Calculated properties

With GGA-PBEsol, we obtain for HoCd2 (P6/mmm, hexagonal) (remark: doubtful) a c-axis length of 3.396 Å.
With GGA-PBEsol, we obtain for a Br dopant on a Te site (Br(Te)) (site 2 of 2) in RhPd3Te6 (R3, rhombohedral) (1/18 substitution) a c-axis length of 16.23 Å, an average distance from the impurity site to the 4 nearest atoms of 2.819 Å and a ΔV_atom/V_atom of -0.493 %.